DFT results

| formula | space group | case | method | remark | result | experiment |
|---|---|---|---|---|---|---|
| Cd2OSe | I-42d | - | hybrid DFT (HSE06) | - | calculated smallest direct band-gap energy Eg,dir 0.84 eV; calculated fundamental gap including spin–orbit effects 0.81 eV; volumetric mass density 6.14 g/cm³; signed distance to the hull of all other phases (positive above) 63 meV atom⁻¹ | - |
| RbV₃O₈ | No. 11 | - | r²SCAN+rVV10 | - | Wulff-averaged surface energy 0.44 J/m^2; area fraction of the dominant facet family in the Wulff shape 32 %; Wulff shape flatness 1.77; elongation ratio of the Wulff shape 1.03; Wulff shape sphericity Ψ 0.88; nanoparticle formation energy (size 5 nm) -2.515 eV per atom | - |
| YPd₅As | No. 123 | - | DFT (r2SCAN) | - | mean atomic volume 16.9 A^3/atom | - |
| HfWC₂ | No. 160 | - | DFT (r2SCAN) | - | compression modulus 312 GPa | - |
| Cu24PbGe7 | Imm2 | dilute Pb solute | DFT (r2SCAN) | - | solution energy E_sol of the solute 1.21 eV; E_sol(dopant) at the solubility limit 1.21 eV; volume change per dopant atom 10.9 Å³; Eb (solute–vacancy) 0.28 eV | - |
| hexagonal perovskite Ba₅Ta₄O₁₅ | - | - | DD-r²SCANH with spin-orbit coupling | - | calculated Eg 5.26 eV | band gap = 4.06 eV (undoped) |
| Zr₆In₂N(3 1 1) slab | No. 225 | - | DFT (r2SCAN) | - | electron work function 3.65 eV | - |
| ThTc3B2 | P6/mmm | - | DFT (r2SCAN) | - | volumetric mass density 10.73 g/cm³; signed distance to the hull of all other phases (positive above) 79 meV atom⁻¹; cohesive energy per atom 6.50 eV per atom; density of states at the Fermi level 0.85 per eV per atom | - |
| BiSbSe3 | P21/c | - | r²SCAN+D4 | - | net magnetic moment μ 0.00 Bohr magnetons per atom | - |
| RbNaDy₂O₄ | No. 186 | - | DFT (r2SCAN) | - | compression modulus 89 GPa | - |
| AgMgCdAlTe4 | I-4 | (110) surface | r²SCAN+rVV10 | - | specific surface energy 0.65 J/m^2 | - |
| Ra28In24OSe19 | Cm | - | r²SCAN+rVV10 | - | mean atomic volume 36.2 A^3/atom | - |
| Zr₃In₂C₂Bi₂ | No. 166 | - | DFT (r2SCAN) | - | net magnetic moment μ 0.00 Bohr magnetons per atom | - |
| CuCo₅Te₈ | No. 216 | - | DFT (r2SCAN) | - | maximum on-site magnetic moment 1.81 μ_B; saturation magnetization 0.08 T; magnitude of the spin polarisation of the Fermi-level density of states 40 %; energy gain of the FM state over the most stable alternative spin configuration 47 meV per magnetic atom | - |
| PbSn₃O₈ | No. 65 | - | QSGW | - | calculated Eg 3.58 eV | - |
| CsHf₂Ge₂As₂ | No. 139 | - | r²SCAN+rVV10 | - | Wulff-averaged surface energy 0.73 J/m^2; area fraction of the dominant facet family in the Wulff shape 46 %; Wulff shape flatness 2; elongation ratio of the Wulff shape 1; Wulff shape sphericity Ψ 0.85; nanoparticle formation energy (size 5 nm) -0.601 eV per atom | - |
| Bi3Rh3O11 | Pn-3 | - | DFT (r2SCAN) | - | mean atomic volume 11.9 A^3/atom | - |
| Zn₁₅Sn(CN₂)₁₆ | No. 5 | - | r²SCANh | - | ΔEf -0.12 eV per atom | - |
| Ni₁₆Ge₁₄BAs(2 0 1̄) slab | No. 6 | spin polarization neglected | DFT (r2SCAN) | - | specific surface energy 1.45 J/m^2 | - |
| LuTc₂ | No. 194 | - | DFT (r2SCAN) | - | mean atomic volume 17.6 A^3/atom | - |
| MgZrAs2 | R-3m | - | DFT (r2SCAN) | - | ΔEf -0.98 eV per atom | - |
| PrNi₇ | No. 12 | - | DFT (r2SCAN) | 4f moments left out | net magnetic moment μ 0.42 Bohr magnetons per atom | - |
| SrAgVO4 | P21/c | - | DFT (r2SCAN) | - | volumetric mass density 5.15 g/cm³; signed distance to the hull of all other phases (positive above) 6 meV atom⁻¹; cohesive energy per atom 5.37 eV per atom | - |
| Ca15Ge9O32 | P1 | neutral Ge vacancy, Ge-rich | DFT (r2SCAN) | - | E_f 1.79 eV | - |
| Ca7Ta16TeO48 | I4/mmm | (101) surface | DFT (r2SCAN) | - | specific surface energy 1.52 J/m^2 | - |
| SrPd₂As₂(1 0 4) slab | No. 139 | - | DFT (PBEsol) | - | specific surface energy 0.77 J/m^2 | - |
| delafossite AgScO₂ | - | - | DFT (r2SCAN) | - | mean atomic volume 13.8 A^3/atom | - |
| TiNbC₂ | No. 141 | - | DFT (r2SCAN) | - | volumetric mass density 6.38 g/cm³; signed distance to the hull of all other phases (positive above) -7 meV atom⁻¹; cohesive energy per atom 7.42 eV per atom; density of states at the Fermi level 0.26 per eV per atom | - |
| YCu3I6 | P-31c | - | r²SCAN+U, at the ground state's structure | - | estimated depth of the Ce³⁺ 5d level below the conduction band edge 0.55 eV | - |
| LiNiAu₆(1 1 1) slab | No. 225 | - | DFT (r2SCAN) | on the NiAu3 side of (111), with the saddle 0.12 eV below the gas | energy barrier for dissociating gaseous H₂ on the surface (r²SCAN) 0 eV | - |
| K₁₆ZnO₂(CN₂)₇ | No. 12 | - | r²SCAN+rVV10 | - | modulus of elasticity in shear 14 GPa; Young's modulus of elasticity 38 GPa | - |
| CuMnO2 | C2/m | (001) surface, on: cation | r²SCAN+U | - | energy change upon H₂O adsorption on a metal or metalloid ion -1.86 eV; energy change upon NH₃ adsorption on a metal or metalloid ion -1.46 eV; adsorption energy difference (H₂O minus NH₃) at a metal or metalloid cation site -0.40 eV | - |